Relaxed structures from a DFT study of these cases:
- MoCl5 adsorbed on a full inhibitor layer of aniline (bound by aniline → C6H6N* + H*; 3.6 per nm²) on bare CoSi2(111), ending in a Si-Co-Si trilayer
- the reaction MoCl5 → MoCl4* + Cl* at a full inhibitor layer of aniline (bound by aniline → C6H6N* + H*; 3.6 per nm²) on bare CoSi2(111), ending in a Si-Co-Si trilayer
- the reaction [C6H6N]* + MoCl5 → Cl* + [C6H6N]MoCl4 at a full inhibitor layer of aniline (bound by aniline → C6H6N* + H*; 3.6 per nm²) on bare CoSi2(111), ending in a Si-Co-Si trilayer
- MoCl5 adsorbed on a full inhibitor layer of aniline (bound by aniline → C6H6N* + H*; 3.6 per nm²), less one molecule per cell, on bare CoSi2(111), ending in a Si-Co-Si trilayer
- the reaction [C6H6N]* + MoCl5 → Cl* + [C6H6N]MoCl4 at a full inhibitor layer of aniline (bound by aniline → C6H6N* + H*; 3.6 per nm²), less one molecule per cell, on bare CoSi2(111), ending in a Si-Co-Si trilayer
- the reaction MoCl5 → MoCl4* + Cl* at a full inhibitor layer of aniline (bound by aniline → C6H6N* + H*; 3.6 per nm²), less one molecule per cell, on bare CoSi2(111), ending in a Si-Co-Si trilayer

They can include metastable forms and reference structures, such as a clean host or a free molecule. Learned potentials proposed many of the starting structures, and made any amorphous part.

A slab (C18Cl5Co27H21MoN3Si54, net moment 2.5 μB), relaxed in r2SCAN+rVV10 with the first 27 atoms held:
129
Lattice="11.2586 0 0 -5.6293 9.7502 0 0 0 27.5" pbc="T T F"
Si 0 0 6
Si 3.753 0 6
Si 7.506 0 6
Si -1.876 3.25 6
Si 1.876 3.25 6
Si 5.629 3.25 6
Si -3.753 6.5 6
Si 0 6.5 6
Si 3.753 6.5 6
Co 0 2.167 6.766
Co 3.753 2.167 6.766
Co 7.506 2.167 6.766
Co -1.876 5.417 6.766
Co 1.876 5.417 6.766
Co 5.629 5.417 6.766
Co -3.753 8.667 6.766
Co 0 8.667 6.766
Co 3.753 8.667 6.766
Si 1.876 1.083 7.532
Si 5.629 1.083 7.532
Si 9.382 1.083 7.532
Si 0 4.333 7.532
Si 3.753 4.333 7.532
Si 7.506 4.333 7.532
Si -1.876 7.583 7.532
Si 1.876 7.583 7.532
Si 5.629 7.583 7.532
Si 0.043 2.167 9.022
Si 7.487 2.167 9.041
Si -1.885 5.444 9.041
Si 1.898 5.397 9.014
Si 5.607 5.436 9.048
Si -3.787 8.698 9.044
Si -0.004 8.673 9.041
Si 3.775 8.654 9.001
Si 3.754 2.176 9.064
Co 9.421 1.079 9.799
Co 0.014 4.338 9.813
Co 1.903 7.553 9.78
Co 1.878 1.095 9.886
Co 7.498 4.326 9.883
Co 3.752 4.351 9.871
Co -1.888 7.621 9.85
Co 5.595 7.607 9.875
Co 5.643 1.063 9.979
Si -1.84 3.232 10.412
Si 1.954 9.702 10.391
Si 0.01 6.507 10.494
Si 7.481 6.527 10.533
Si -0.005 0.031 10.675
Si 3.702 0.022 10.715
Si 1.869 3.264 10.652
Si 5.588 3.266 10.676
Si 3.73 6.512 10.663
Si 1.839 7.617 12.034
Si 9.359 1.139 12.096
Si -0.041 4.368 12.101
Si 3.702 4.441 12.135
Si 5.499 7.649 12.143
Si -1.982 7.659 12.139
Si 1.787 1.17 12.171
Si 7.388 4.389 12.17
Si 5.423 1.197 12.269
Co 7.36 0.081 12.594
Co 9.296 3.325 12.638
Co -0.077 6.572 12.747
Co 7.378 6.556 12.804
Co 1.813 3.318 13.004
Co 3.591 0.015 13.111
Co 11.141 0.103 13.073
Co 5.513 3.337 13.057
Co 3.628 6.6 13.105
Si 7.464 2.202 13.425
Si -1.956 5.468 13.409
Si -0.042 8.684 13.402
Si 3.546 8.82 13.447
Si 1.711 5.509 13.455
Si -3.92 8.647 13.489
Si 5.627 5.475 13.611
Si -0.167 2.344 13.735
Si 3.663 2.279 13.677
H 1.897 3.986 14.403
H 5.685 3.679 14.516
H -5.084 9.436 14.478
N 3.444 1.022 14.928
N 4.503 5.987 14.89
H 2.466 1.03 15.227
H 3.952 5.192 15.212
Cl 7.885 1.731 15.5
N -0.424 2.443 15.64
Cl -1.839 5.519 15.589
H -0.752 1.489 15.81
H -2.17 8.298 15.834
C 4.233 0.539 16.037
H 6.845 6.635 16.013
C 4.714 6.866 16.008
H 0.847 4.758 16.168
H 2.61 7.237 16.248
C -1.541 8.956 16.423
H 5.124 2.436 16.499
C 0.706 2.639 16.508
C 5.992 7.086 16.503
C 1.272 3.903 16.682
C 3.602 7.396 16.661
C 5.03 1.394 16.778
Mo 9.158 3.421 16.996
H 0.722 0.588 17.151
C 1.185 1.563 17.261
Cl 7.018 4.168 17.533
C 2.299 4.082 17.599
C -0.889 8.481 17.552
C 6.156 7.81 17.68
H 2.709 5.074 17.754
H -1.008 7.444 17.846
C 3.774 8.108 17.837
C 5.691 0.915 17.905
H -4.104 7.948 18.08
C 2.199 1.755 18.188
H 2.91 8.517 18.344
C -0.081 9.34 18.294
Cl 9.219 1.587 18.419
C 2.762 3.014 18.358
C 5.052 8.311 18.354
H 6.322 1.589 18.47
Cl -1.11 4.773 18.607
H 2.558 0.914 18.77
H 3.557 3.164 19.078
H 0.427 8.977 19.179
H 5.179 8.871 19.272

A slab (C18Cl5Co27H21MoN3Si54, net moment 2.8 μB), relaxed in r2SCAN+rVV10 with the first 27 atoms held:
129
Lattice="11.2586 0 0 -5.6293 9.7502 0 0 0 27.5" pbc="T T F"
Si 0 0 6
Si 3.753 0 6
Si 7.506 0 6
Si -1.876 3.25 6
Si 1.876 3.25 6
Si 5.629 3.25 6
Si -3.753 6.5 6
Si 0 6.5 6
Si 3.753 6.5 6
Co 0 2.167 6.766
Co 3.753 2.167 6.766
Co 7.506 2.167 6.766
Co -1.876 5.417 6.766
Co 1.876 5.417 6.766
Co 5.629 5.417 6.766
Co -3.753 8.667 6.766
Co 0 8.667 6.766
Co 3.753 8.667 6.766
Si 1.876 1.083 7.532
Si 5.629 1.083 7.532
Si 9.382 1.083 7.532
Si 0 4.333 7.532
Si 3.753 4.333 7.532
Si 7.506 4.333 7.532
Si -1.876 7.583 7.532
Si 1.876 7.583 7.532
Si 5.629 7.583 7.532
Si 0.007 2.155 9.032
Si 3.748 2.175 9.033
Si 7.491 2.154 9.043
Si -1.859 5.409 9.046
Si 1.879 5.4 9.035
Si 5.637 5.399 9.036
Si -3.769 8.686 9.03
Si 0.028 8.675 9.034
Si 3.747 8.698 9.024
Co -1.864 7.605 9.826
Co 1.903 7.584 9.814
Co 5.597 7.582 9.826
Co 1.884 1.08 9.861
Co 5.604 1.076 9.855
Co 9.383 1.107 9.86
Co -0.009 4.306 9.867
Co 3.771 4.338 9.852
Co 7.533 4.318 9.909
Si -3.756 6.532 10.449
Si 7.51 0 10.609
Si 11.253 0.004 10.617
Si 1.889 3.243 10.62
Si 5.63 3.236 10.644
Si 0.017 6.497 10.551
Si 3.74 6.495 10.646
Si -1.844 3.23 10.713
Si -1.889 9.748 10.676
Si 5.563 1.044 12.123
Si 1.882 1.109 12.133
Si 9.418 1.077 12.148
Si 3.813 4.378 12.107
Si 5.582 7.537 12.081
Si -1.838 7.593 12.11
Si 1.902 7.585 12.08
Si 7.589 4.223 12.193
Si 0.004 4.281 12.162
Co 7.499 6.444 12.697
Co 0.013 6.494 12.813
Co 7.473 0.002 12.898
Co 1.941 3.281 12.929
Co 5.621 9.693 12.943
Co 5.648 3.228 13
Co -1.799 3.198 13.138
Co 3.73 6.511 13.06
Co -1.927 9.698 13.093
Si -3.789 8.543 13.385
Si 1.814 5.442 13.475
Si 5.715 5.402 13.524
Si -1.857 5.465 13.509
Si 0.042 8.609 13.54
Si 3.678 8.726 13.514
Si 7.449 2.08 13.554
Si 3.776 2.219 13.565
Si 0.169 2.073 13.745
H -5.052 9.194 14.333
H 6.114 2.982 14.44
H 2.004 3.922 14.371
N 4.626 5.95 14.841
N 3.536 1.056 14.881
H 2.543 1.056 15.13
H 4.112 5.166 15.24
Cl 8.78 2.577 15.341
N 0.478 1.774 15.467
H -0.052 4.374 15.507
Cl -2.027 5.995 15.685
H 0.276 0.833 15.79
C 4.785 6.983 15.836
H 2.669 7.371 15.948
C 4.316 0.683 16.032
H 6.903 6.763 15.977
H -2.228 8.507 16.09
H 5.33 2.566 16.27
C 6.04 7.312 16.32
C 3.652 7.647 16.316
C 0.361 4.002 16.437
C 0.747 2.65 16.511
C 5.201 1.559 16.641
C -1.526 9.171 16.576
C 6.17 8.309 17.284
C 3.791 8.656 17.262
Mo -2.15 4.182 17.408
Cl 6.79 4.382 17.434
H 0.45 5.942 17.358
C 0.7 4.893 17.464
C 1.432 2.213 17.648
H 2.916 9.189 17.614
H 1.749 1.178 17.714
H -4.104 8.527 17.686
C -0.838 8.771 17.711
C 5.907 1.149 17.77
C 5.053 8.989 17.75
H -1.032 7.793 18.137
H 6.597 1.839 18.237
C 0.078 9.634 18.304
H 10.78 0.022 18.49
C 1.371 4.44 18.592
C 1.731 3.099 18.674
Cl 9.31 2.302 18.753
Cl -1.934 5.695 19.16
H 0.62 9.328 19.191
H 1.606 5.123 19.397
H 2.265 2.736 19.543

A slab (C18Cl5Co27H21MoN3Si54, net moment 2.5 μB), relaxed in r2SCAN+rVV10 with the first 27 atoms held:
129
Lattice="11.2586 0 0 -5.6293 9.7502 0 0 0 27.5" pbc="T T F"
Si 0 0 6
Si 3.753 0 6
Si 7.506 0 6
Si -1.876 3.25 6
Si 1.876 3.25 6
Si 5.629 3.25 6
Si -3.753 6.5 6
Si 0 6.5 6
Si 3.753 6.5 6
Co 0 2.167 6.766
Co 3.753 2.167 6.766
Co 7.506 2.167 6.766
Co -1.876 5.417 6.766
Co 1.876 5.417 6.766
Co 5.629 5.417 6.766
Co -3.753 8.667 6.766
Co 0 8.667 6.766
Co 3.753 8.667 6.766
Si 1.876 1.083 7.532
Si 5.629 1.083 7.532
Si 9.382 1.083 7.532
Si 0 4.333 7.532
Si 3.753 4.333 7.532
Si 7.506 4.333 7.532
Si -1.876 7.583 7.532
Si 1.876 7.583 7.532
Si 5.629 7.583 7.532
Si -0.002 2.141 9.044
Si 7.501 2.132 9.044
Si 3.758 2.162 9.039
Si -1.89 5.389 9.036
Si 1.91 5.403 9.027
Si 5.624 5.41 9.037
Si -3.781 8.681 9.033
Si 0.032 8.69 9.022
Si 3.773 8.691 9.009
Co -1.873 7.596 9.81
Co 1.933 7.602 9.83
Co 1.877 1.077 9.86
Co 5.626 1.058 9.888
Co 9.389 1.072 9.874
Co 0.005 4.325 9.865
Co 3.765 4.336 9.861
Co 7.499 4.307 9.862
Co 5.605 7.587 9.855
Si 0.031 6.531 10.36
Si 7.495 6.5 10.511
Si 1.89 3.233 10.644
Si 5.624 3.221 10.645
Si 9.386 3.226 10.649
Si 7.519 0.006 10.665
Si 3.76 6.486 10.664
Si -5.629 9.748 10.667
Si -1.887 9.741 10.675
Si 1.881 1.081 12.121
Si 7.501 4.201 12.139
Si 3.803 4.347 12.109
Si -1.952 7.532 12.075
Si 5.594 7.533 12.121
Si 1.913 7.566 12.078
Si 5.593 1.027 12.164
Si 9.387 1.068 12.165
Si -0.003 4.184 12.163
Co -0.024 6.424 12.562
Co 7.46 6.411 12.788
Co 0.015 0.014 13.044
Co 1.927 3.232 12.987
Co 5.594 3.175 13.007
Co 9.398 3.196 13.009
Co 1.873 9.708 13.011
Co 3.717 6.503 13.116
Co -1.941 9.649 13.051
Si 1.795 5.42 13.34
Si -3.808 8.508 13.445
Si -0.074 8.497 13.355
Si -1.884 5.4 13.489
Si 3.789 8.69 13.498
Si 3.741 2.154 13.636
Si 7.56 2.173 13.634
Si 5.76 5.317 13.65
Si 0.04 2.215 13.805
H 5.072 2.997 14.442
H 2.463 3.174 14.419
H -4.951 9.347 14.437
N 3.46 0.897 14.882
N 4.576 5.835 14.882
H 2.457 0.878 15.066
Cl 1.032 8.808 15.124
H 4.004 5.044 15.174
N -0.008 2.25 15.645
Cl -1.339 5.712 15.587
Mo 9.214 3.247 15.788
H -0.372 1.326 15.892
C 4.715 6.722 16.007
H 6.86 6.794 15.987
C 4.114 0.509 16.101
H 1.308 4.604 16.059
H -2.521 8.365 16.123
Cl 7.039 4.143 16.187
H 5.26 2.316 16.343
H 2.592 6.806 16.28
Cl 8.658 1.036 16.386
C 5.958 7.128 16.481
C 1.006 2.548 16.608
C 5.009 1.345 16.748
C 1.603 3.802 16.725
C 3.555 7.108 16.676
C -1.84 9.023 16.654
H 0.825 0.592 17.453
C 1.32 1.554 17.531
C 6.026 7.893 17.641
C 2.507 4.037 17.753
C 3.632 7.875 17.827
C -1.26 8.619 17.846
C 5.6 0.934 17.937
H 2.956 5.017 17.857
H -4.259 8.176 18.026
Cl -1.521 3.693 18.065
H -1.503 7.646 18.259
H 2.721 8.178 18.329
C 4.873 8.268 18.317
H 6.313 1.592 18.42
C -0.344 9.45 18.489
C 2.212 1.8 18.564
C 2.814 3.043 18.676
H 4.936 8.872 19.214
H 2.441 1.012 19.272
H 0.118 9.133 19.416
H 3.518 3.243 19.474

A slab (C12ClCo27H15N2Si54), relaxed in r2SCAN+rVV10 with the first 27 atoms held:
111
Lattice="11.2586 0 0 -5.6293 9.7502 0 0 0 27.5" pbc="T T F"
Si 0 0 6
Si 3.753 0 6
Si 7.506 0 6
Si -1.876 3.25 6
Si 1.876 3.25 6
Si 5.629 3.25 6
Si -3.753 6.5 6
Si 0 6.5 6
Si 3.753 6.5 6
Co 0 2.167 6.766
Co 3.753 2.167 6.766
Co 7.506 2.167 6.766
Co -1.876 5.417 6.766
Co 1.876 5.417 6.766
Co 5.629 5.417 6.766
Co -3.753 8.667 6.766
Co 0 8.667 6.766
Co 3.753 8.667 6.766
Si 1.876 1.083 7.532
Si 5.629 1.083 7.532
Si 9.382 1.083 7.532
Si 0 4.333 7.532
Si 3.753 4.333 7.532
Si 7.506 4.333 7.532
Si -1.876 7.583 7.532
Si 1.876 7.583 7.532
Si 5.629 7.583 7.532
Si 7.501 2.148 9.037
Si 0.012 2.163 9.024
Si 3.74 2.183 9.034
Si -1.87 5.415 9.034
Si 1.871 5.404 9.024
Si 5.638 5.413 9.041
Si -3.763 8.675 9.031
Si 0.01 8.663 9.032
Si 3.759 8.68 9.027
Co -1.875 7.596 9.827
Co 1.897 7.572 9.827
Co 1.883 1.084 9.876
Co 5.605 1.08 9.852
Co 9.398 1.095 9.863
Co -0.001 4.316 9.861
Co 3.753 4.347 9.866
Co 7.521 4.308 9.851
Co 5.617 7.587 9.863
Si 0.004 -0.001 10.647
Si 5.629 3.248 10.637
Si 1.884 3.252 10.648
Si -3.751 6.496 10.592
Si 0.005 6.502 10.599
Si 1.878 9.748 10.586
Si -1.863 3.245 10.666
Si 3.751 6.505 10.668
Si -1.884 9.736 10.662
Si 1.907 1.093 12.135
Si 5.558 1.071 12.123
Si 9.387 1.086 12.132
Si -0.015 4.339 12.128
Si 7.552 4.286 12.112
Si 3.772 4.395 12.121
Si -1.86 7.593 12.091
Si 1.898 7.585 12.09
Si 5.611 7.559 12.127
Co 7.476 0.011 12.873
Co 0.004 6.506 12.899
Co 7.501 6.456 12.883
Co 1.907 3.266 13.029
Co 5.627 3.253 12.996
Co 0.003 0.001 13.053
Co -1.839 3.252 13.079
Co 3.731 6.516 13.093
Co -1.919 9.704 13.073
Si 7.447 2.097 13.526
Si 0.054 2.161 13.48
Si -1.861 5.502 13.53
Si 1.8 5.459 13.526
Si -3.778 8.549 13.492
Si 0.049 8.623 13.518
Si 3.677 8.735 13.516
Si 3.778 2.198 13.571
Si 5.717 5.395 13.586
H 5.747 3.672 14.441
H -4.984 9.341 14.449
H 1.908 3.982 14.451
N 3.601 0.995 14.893
N 4.62 5.952 14.899
H 2.63 0.931 15.189
Cl 8.566 2.777 15.285
H 4.046 5.205 15.281
C 4.895 6.941 15.91
C 4.467 0.601 15.969
H 2.856 7.619 15.999
H -1.897 8.335 15.957
H 6.971 6.435 16.075
H 5.394 2.52 16.194
C 6.18 7.089 16.421
C 3.864 7.759 16.376
C -1.227 9.038 16.442
C 5.35 1.501 16.555
C 4.135 8.758 17.303
C 6.444 8.094 17.35
C -0.415 8.635 17.491
C 6.177 1.084 17.593
H 3.332 9.407 17.629
H -3.807 8.215 17.732
H -0.468 7.612 17.843
C 5.43 8.939 17.779
H 6.872 1.791 18.031
C 0.481 9.531 18.067
H -5.615 9.731 18.486
H 1.122 9.211 18.88
